Calculated properties

Calculations on diyttrium carbide electride in R-3m, rhombohedral with PET-OMat (a learned potential that was trained on PBE), at its own relaxed structure and not DFT's yield a ΔH_f of -0.31 eV atom⁻¹.